{"formula": "AlH2(iPr-amd) adsorbed on Al-terminated θ-CuAl2(001)", "case": "iPr-amd: N,N'-diisopropylacetamidinate", "xc": "detailed balance with unit sticking on rev-vdW-DF2", "remark": "this method missed its lab check on binding energies", "lg(k_des/s⁻¹) at T = 200 °C": 1.8}
{"formula": "ferroelectric orthorhombic hafnium oxide", "case": "N_O-H_i, charge -1, spin 1/2, on the O site with 3 Hf at a mean 2.10 Å, about C1 symmetry, nucleus: Hf with 7 O at 2.06 to 2.26 Å, with the most spin", "xc": "r²SCAN on HSE06 geometries", "remark": "hardly checked against measurements for such a metal; this charge is never the stable one; the electron may be partly the host's own; the orbital term is left out, and may be large; the isotropic part lacks core polarization", "¹⁷⁷Hf isotropic hyperfine parameter a_iso [MHz]": -7.60, "dipolar ¹⁷⁷Hf hyperfine coupling constant T (A∥ = a_iso + 2T) [MHz]": 7.91}
{"formula": "BN", "sg": "F-43m", "case": "Ti on B's site, in its lowest form at each charge", "xc": "HSE06", "remark": "not checked against measurements", "ΔEf (q = -1, EF = E_VBM) at a hydrostatic volume change ΔV/V0 = -1.5% [meV]": 508, "ΔEf (q = -1, EF = E_VBM) at a hydrostatic volume change ΔV/V0 = +1.5% [meV]": -498, "strain-induced shift in formation energy under -2% in-plane biaxial strain on (001), q = -1, EF = E_VBM [meV]": 927, "strain-induced shift in formation energy under +2% in-plane biaxial strain on (001), q = -1, EF = E_VBM [meV]": -1236, "change in defect formation energy at -1% strain under uniaxial stress along [110], charge state -1, Fermi level at the VBM [meV]": 202, "change in defect formation energy at +1% strain under uniaxial stress along [110], charge state -1, Fermi level at the VBM [meV]": -319}
{"formula": "α-cristobalite SiO2(101) surface with 4.9 single silanol groups per nm²", "case": "band of the Hf-O stretch of OH bonded to Hf and Ta (mixed with the Ta-O stretch of OH bonded to Hf and Ta; one mode per cell) at the reacting site after the step Ta-O-H* + HfCl4 → Ta-O-HfCl3* + HCl (earlier: TaCl5 binds at O-H and loses Cl as HCl, then H2O replaces the grafted group's Cl with OH, releasing HCl (four times)), 1.6 nm² cell", "xc": "PBEsol", "remark": "such values missed their lab check in r2SCAN+rVV10; the product may have lower forms", "harmonic vibrational frequency [cm-1]": 437}
{"formula": "a-InGaZnO (In:Ga:Zn = 1:3:6)", "case": "Ga atom (with a share of the trapped electrons; neighbours O at 1.87, 1.89 and 2.01 Å; nearest metal Zn at 2.66 Å; 1.46 Å from the defect) at an O vacancy with one H 2.3 Å away (charge -1; as H on metal; the missing O was bonded to 1 Ga and 3 Zn; the metals nearest to the vacant site are Ga at 1.5 Å, Zn at 1.7 Å, Zn at 1.7 Å, Zn at 2.6 Å and In at 3.4 Å)", "xc": "r2SCAN", "remark": "not checked against measurements; a learned potential made the glass; metals trap two of the electrons, and in HSE06 such forms are almost never as stable as charge +1; without the cell's charged background, about 0.2 eV higher per unit of positive charge; with the core hole its sign may differ", "Ga 1s binding energy shift in the initial-state approximation, relative to the Ga mean in the pristine film [eV]": 0.05, "initial-state chemical shift of the Ga 1s XPS binding energy from the same atom's defect-free value [eV]": 0.26}
{"formula": "bixbyite yttrium oxide", "case": "Hf_Y-N_O, charge -1, spin 1/2, on the Y site with 6 O at a mean 2.28 Å, about C1 symmetry, nucleus: Hf with 1 N at 2.03 Å and 5 O at 2.09 to 2.35 Å, part of the defect, 3.58 Å from the atom with the most spin", "xc": "PBEsol on HSE06 geometries", "remark": "hardly checked against measurements for such a metal; the isotropic part lacks core polarization", "¹⁷⁷Hf isotropic hyperfine parameter a_iso [MHz]": 15.6, "dipolar ¹⁷⁷Hf hyperfine coupling constant T (A∥ = a_iso + 2T) [MHz]": -0.11}
{"formula": "pristine (111) facet of Ag", "case": "ordered monolayer of the phosphonic acid C6H6F9O3P (R-PO(OH)2 → RPO3H* + ½ H2, R = 1H,1H,2H,2H-perfluorohexyl)", "xc": "rev-vdW-DF2", "remark": "this kind of calculation missed its lab check", "most favourable monolayer density in terms of energy per molecule (of 2.32, 2.78 and 3.47) [molecules/nm²]": 3.47}
{"formula": "amorphous In-Ga-Zn oxide (In:Ga:Zn = 5:1:6)", "case": "In atom (neighbours O at 2.11, 2.16, 2.18, 2.18 and 2.37 Å; H at 1.83 Å; nearest metal Zn at 3.09 Å; 1.83 Å from the defect) at interstitial H (charge -1; as H on metal; nearest metals In at 1.8 Å, Ga at 2.2 Å, Zn at 2.6 Å, Zn at 2.7 Å and Ga at 2.9 Å)", "xc": "HSE06 on r²SCAN geometries", "remark": "such values missed their lab check, which had only other elements; a learned potential made the glass; usually not the lowest form at this charge; the sign means little, as η is near 1", "nuclear quadrupole interaction constant C_Q(¹¹⁵In) [MHz]": -229, "EFG asymmetry parameter η": 0.91}
{"formula": "alpha-Al2O3", "sg": "R-3c", "case": "interstitial Pt, charge -1, spin 1/2, about C1 symmetry, nucleus: O with 3 Al at 1.81 to 1.99 Å and 1 Pt at 2.15 Å, 2.15 Å from the atom with the most spin", "xc": "PBEsol on HSE06 geometries", "remark": "this charge is never the stable one", "isotropic hyperfine parameter a for ¹⁷O [MHz]": -101, "¹⁷O dipolar hyperfine coupling T (A∥ = a_iso + 2T) [MHz]": -23.7, "eQV_zz/h at the ¹⁷O nucleus [MHz]": 2.69, "net unpaired spin inside the atomic Voronoi polyhedron [electrons]": 0.142}
{"formula": "luzonite Ga0.75Al0.25As", "case": "point defect Au_i, an ordered alloy, with the pure elements as reservoirs", "xc": "r²SCAN with HSE06 band edges", "remark": "a lower state may be missing; not checked against measurements", "defect formation energy E^f for a mid-gap Fermi level [eV]": 2.52, "most stable charge state with the Fermi level at midgap [e]": 1}
{"formula": "antipolar orthorhombic (Pbca) HfO2 with Ti on 12.5% of the cation sites", "case": "clamped to the polar phase's (001) plane at +2% biaxial strain, in its own lowest orientation, one quasi-random Hf28Ti4O64 cell", "xc": "LDA", "remark": "not checked against measurements", "energy difference from the polar Pca2_1 film, E − E_film(Pca2_1) [meV per formula unit]": -21.2}
{"formula": "the reaction AlH3(N(CH3)3)* → AlH2(N(CH3)3)* + H* on Al-terminated Al3Ti(110) precovered with 3.6 N(CH3)2 per nm²", "case": "1.4 nm² cell", "xc": "rev-vdW-DF2", "remark": "this method missed its lab check on clean surfaces' barriers; the layer rearranges into a higher form than its reference, and a lower one may exist; any barrier to entering the layer is left out", "ETS relative to the gas-phase reactant [eV]": -0.16}
{"formula": "elementary step CH2CHC* → CHCHC* + H* on the Al/Cu-terminated η2-CuAl(001) surface, with cell axes ordered b < c < a", "xc": "r²SCAN+rVV10//rev-vdW-DF2", "remark": "not checked against measurements", "surface reaction energy ΔE, each adsorbate in its own cell [eV]": 0.61}
{"formula": "ordered Hf0.5Zr0.5O2", "sg": "Cmmm, No. 65", "case": "point defect Co_i, in the growth that favours it most, with chemical potentials relative to the elements of 0 eV for Co", "xc": "r²SCAN with HSE06 band edges", "remark": "a lower state may be missing; not checked against measurements", "formation energy E_f of the defect with charge +3 for a Fermi level at the top of the valence band [eV]": -5.99, "formation energy E_f of the defect with charge +2 for a Fermi level at the top of the valence band [eV]": -4.00, "formation energy E_f of the defect with charge +1 for a Fermi level at the top of the valence band [eV]": -1.14, "formation energy E_f of the defect with charge 0 for a Fermi level at the top of the valence band [eV]": 3.41, "formation energy E_f of the defect with charge -1 for a Fermi level at the top of the valence band [eV]": 7.76, "defect formation energy E^f for a mid-gap Fermi level [eV]": 1.30}
{"formula": "monoclinic ZrO2", "sg": "P21/c", "case": "Ag on Zr's site, net spin 1 μB at charge +2 and 0 μB at charge +1, in a metastable form at charge +1", "xc": "DD-r²SCAN", "remark": "the same atoms are lower as another defect; the host also self-traps holes; from an extrapolated curve; such barriers missed their lab check, and real ones can be far lower", "classical activation energy for hole capture at charge +1, from the CC diagram [eV]": 0.03, "activation barrier for capture of a hole at charge +1, Marcus model [eV]": 0.04}
{"formula": "In-Ga-O in the amorphous phase (In:Ga at. ratio 1:2)", "case": "O atom (bonded to 1 In and 2 Ga; 2.60 Å from the defect) at an O vacancy (charge +2; the missing O was bonded to 3 Ga; nearest metals Ga at 2.0 Å, Ga at 2.1 Å, Ga at 2.2 Å, In at 3.2 Å and Ga at 3.7 Å)", "xc": "r2SCAN", "remark": "such values missed their lab check; a learned potential made the glass; includes a lasting rearrangement of the glass", "¹⁷O quadrupolar coupling constant C_Q [MHz]": 5.47, "EFG asymmetry parameter η": 0.82}
{"formula": "the reaction Rh(EtCp)(cod)* → Rh(cyclo[CCH2CH2CHCHCH2CH2CH])(EtCp)* + H* on Rh(211) precovered with 7.3 CO per nm²", "case": "1.78 nm² cell, cod: 1,5-cyclooctadiene", "xc": "harmonic transition-state theory on optB88-vdW//rev-vdW-DF2", "remark": "the same calculation in rev-vdW-DF2 missed its lab check on clean surfaces' barriers; may be too fast, as any rise to the separated fragments isn't counted", "log₁₀ of the forward rate constant kf (s⁻¹) at 200 °C": 11.2, "log₁₀ of the forward rate constant kf (s⁻¹) at 300 °C": 11.6, "log₁₀ of the forward rate constant kf (s⁻¹) at 400 °C": 11.9, "log10 γ (reaction probability per gas-phase collision with the surface, no blocking by the layer, 300 °C)": 0.0}
{"formula": "gaseous Ru((CH3)3CNH)Cl3", "xc": "r²SCAN-D4//ωB97X-D3(BJ)", "E(triplet) − E(singlet) [kJ mol⁻¹]": 18.1}
{"formula": "association complex formed by TiHBr3 and BH3 in the gas phase before they exchange ligands to yield TiH2Br2 and BH2Br", "case": "singlet", "xc": "ωB97X-D3(BJ)", "r_B–Br (bond formed during the reaction) [angstrom]": 3.62, "Mayer bond order of the B–Br bond formed in the reaction": 0.00}
{"formula": "zincblende Si0.5Ge0.5", "sg": "F-43m, No. 216", "case": "B_Si-V_Si, an ordered alloy, net spin 0 μB at charge +1 and 1 μB at charge 0", "xc": "HSE06 + one-dimensional multiphonon theory", "remark": "the same atoms are lower as another defect; the carrier changes its orbital on the way; such values missed their lab check badly, and real capture can be far faster", "direct multiphonon hole capture cross-section at room temperature, charge state 0 [cm²]": 3.3e-14, "direct multiphonon hole capture cross-section at 150 K, charge state 0 [cm²]": 6.3e-14, "direct multiphonon hole capture cross-section at 450 K, charge state 0 [cm²]": 2.3e-14, "direct multiphonon hole capture coefficient at room temperature for the defect in charge state 0 [cm³/s]": 5.8e-07, "local Arrhenius activation energy of the cross-section for capturing a hole at charge 0, near 300 K [eV]": -0.02}
{"formula": "hydroxylated wurtzite ZnO(0001), with 5.6 bridging OH per nm²", "case": "surface O atom (bonded to Zn, and to Zn of the adsorbate; accepting an H bond from O; 0.7 Å above the adsorbate-free surface's top heavy atom) beside the adsorbed product of the step O-ZnEt* + H2O2 → O-Zn(OEt)* + H2O (earlier: ZnEt2 binds at O-H and loses Et as C2H6), coverage 0.92 per nm²", "xc": "r²SCAN ΔSCF on r²SCAN+rVV10 geometries", "remark": "its lab check passed, but had no case like this; the slab has an unscreened polarization field; the product may have lower forms", "final-state contribution to the O 1s core-level shift relative to the substrate peak [eV]": 0.03}
{"formula": "HfO2 (polar orthorhombic Pca2₁) doped with Y on 12.5% of the cation sublattice and charge-balanced by vacancies on 3.12% of O sites", "case": "(001) film at +2% biaxial strain, one quasi-random Hf28Y4O62 cell, uniform polarization reversal with the polar and spacer layers swapping roles", "xc": "r²SCAN+rVV10", "mean anion–cation relative displacement [angstrom]": 0.465, "effective anion charge averaged over the switching path [e]": -1.88}
{"formula": "4H-SiC", "sg": "P63mc", "case": "C on Si's site next to interstitial C, 4H polytype, charge -1, spin 1/2, on the quasi-cubic site of Si, about Cs symmetry, nucleus: C with 1 C at 1.54 Å and 3 Si at 1.88 to 1.99 Å, 1.54 Å from the atom with the most spin", "xc": "r²SCAN on HSE06 geometries", "remark": "in a test radical the isotropic part was over 25% off the all-electron value", "¹³C isotropic hyperfine parameter a_iso [MHz]": -17.7, "anisotropic ¹³C HFC A_aniso (A∥ = A_iso + 2A_aniso) [MHz]": 2.08}
{"formula": "Ge (germanium)", "sg": "Fd-3m, No. 227", "case": "Te substituting for Ge at an undissociated screw dislocation, Burgers vector 1/2⟨110⟩, line along ⟨110⟩, core structure: glide set, reconstructed with a double period, one defect per 16.1 Å of line", "xc": "r2SCAN", "remark": "this method missed its lab check in Si; the clean core has a lower form, which was corrected for; the clean dislocation would itself be charged", "dislocation binding energy (positive = attractive), EF at 48% of the gap above the VBM, charge 0 at the core and +2 in the bulk [eV]": 1.09}